Calculated properties

WMo2S3Te3 (space group Cm, #8), isolated sheet, number of layers: 2 by LDA (remark: doubtful) → work function 5.99 eV
Ti3TaAl2C2 (space group P3m1) by PBEsol → energy of formation -0.74 eV per atom
intermetallic FePtNi (space group P4mm, #99), Fe_Pt^{0} center (next to 5 Ni and 8 Pt), 24 atoms/cell by optB86b-vdW → density of states within about 0.4 eV of the Fermi level 1.139 states/eV per atom, spin polarisation near the Fermi level -45.86 %, net spin moment of the cell 32.58 μB, largest spin moment on one atom 3.092 μB
yttrium aluminum oxide Y4Al4O11 (space group Pm, #6), Ca_Y center (site 1 of 4), 1/8 substitution by r2SCAN (remark: doubtful) → net spin moment of the cell 1 μB
(10-10)-oriented Hf2AsP surface (space group R-3m, #166), 4.3 Å thick by PBEsol → density of states within about 0.2 eV of the Fermi level 0.577 states/eV per atom
ZrPt2Se4Te2 (space group P3m1, #156), Sc_Zr center, 1/4 substitution by r²SCAN+D3(BJ) → density of states within about 0.4 eV of the Fermi level 0.159 states/eV per atom
Nb2Ru6B (space group Fm-3m), Ti substituting for Nb, 1 in 8 by PBEsol (remark: doubtful: the average over energy may be far from the value at the Fermi level itself, and can even change the other way) → density of states within about 0.4 eV of the Fermi level 0.763 states/eV per atom
intermetallic MoNi2Cu (space group P4/mmm, #123) by r2SCAN → density of states within about 0.2 eV of the Fermi level 0.706 states/eV per atom, mean Fermi velocity 3.797 10⁵ m/s
Mn2CrGeN (space group I4/mcm) by MACE-MPA-0 (machine-learned potential) (remark: doubtful) → volume 11.0 Å³ per atom
(001)-oriented intermetallic AuAg surface (space group Imma, #74), 12.1 Å thick by MS-B86bl → density of states within about 0.2 eV of the Fermi level 0.315 states/eV per atom
VWSn (space group I4/mmm), (110) surface, 4.5 Å film by r2SCAN → net moment 0.63 μB per atom
platinum monoboride (PtB) (space group I4/mmm, #139), (100) surface plane, 9.5 Å thick by r2SCAN → density of states within about 0.2 eV of the Fermi level 0.281 states/eV per atom